Crystal, Case, Functional, Remark, Effective screening length [Å]
short-circuited TiN(111)/ZrO2(001)/TiN(111) capacitor with a polar Pca2_1 film and Ti-terminated electrodes, "8 cation planes thick, rock-salt TiN strained to fit the film, abrupt single-domain model, polarization counted from cubic fluorite, with 1/2 N added for each outermost cation at its top interface, at the bottom electrode", r2SCAN+rVV10, "this method missed its lab check; a band edge is near the Fermi level in r2SCAN+rVV10, so carriers may spill into the film; includes any change in the interface's bonding", 0.065